At the PBEsol level, a neutral Ag antisite on the Sc site (Ag_{Sc}) (14-fold site) in Sc4Pd2AgGa intermetallic (R-3m) (32-atom cell) shows a density of states within about 0.4 eV of the Fermi energy of 0.692 states/eV per atom.